dissociative attachment of a free electron to MnO(OH)₂ (gas phase, products Mn(OH)₂⁻ and O); r2SCAN-D4//ωB97X-D3(BJ) (remark: not checked against measurements); thermochemical threshold energy at 0 K 3.27 eV